DFT results

Calculations on the (112̄0) facet of BaNa₂S₂ (#164) (11.4 Å thin film) with PBE yield an ionisation energy of 4.3 eV.
Calculations on K2SeS2 (Cmc21) with PET-MAD-S 1.6 (machine-learned potential) yield a volume of 28 Å³ per atom.
With PBEsol, we obtain for TiWAgCu₂ (#107) a volume of 14 Å³ per atom.
Calculations on the (010) facet of MgCu₂O₃ (#59) (9.5 Å thin film) with PBE (remark: doubtful) yield a magnetic moment of 0.1 Bohr magnetons per atom.
With PBE+D3(BJ), we obtain for a sheet of SnCuO2 (P4mm) (1 layer) a WF of 5.1 eV.
Calculations on a Snᵢ⁰ center in tin (#194) (32-atom cell, chemical potentials of the pure elements) with revTPSS (remark: doubtful: it includes the strain energy of another functional's geometry) yield a formation energy of 0.7 eV.
Calculations on Bi substituting for Co in CoCl2 (I-42d) (1 in 10) with PBE yield a lattice constant a of 5.812 Å, a unit cell dimension c of 10.30 Å, a mean dopant–neighbour distance over the 4 closest atoms of 2.652 Å and a ΔV_atom/V_atom of 4.347 %.
Calculations on Cs₄NaLiGa₂Cl₁₂ (#160) with PBE+D3(BJ) yield a directional harmonic mean hole mass ⟨1/mh*⟩⁻¹ of 1.838 m_e.
With PBEsol, we obtain for a Si_Sb center (next to 2 S, 2 Se and 1 Te) in AsSb₃STe₂Se₃ (#8) (site fraction 1/9) a lattice constant a of 14.14 Å, a b of 3.926 Å, a unit cell dimension c of 9.706 Å, a mean dopant–neighbour distance over the 5 closest atoms of 2.705 Å and a ΔV_atom/V_atom of -2.159 %.
Calculations on TiNb₃Al₂C₂ (#156) with PBEsol yield a mean density of states in a window of roughly ±0.4 eV centred on EF of 0.360 states/eV per atom.
Calculations on MgZnSi2N4 (Pc) with HSE06 yield a calculated largest spacing between adjacent energy levels near the Fermi level of 4.989 eV and a calculated HOMO-LUMO gap of 4.989 eV.
Calculations on Sb substituting for Se (site 3 of 3) in Cu2SSe (P3m1) (16.7% Sb) with LDA yield a mean density of states in a window of roughly ±0.4 eV centred on EF of 0.335 states/eV per atom.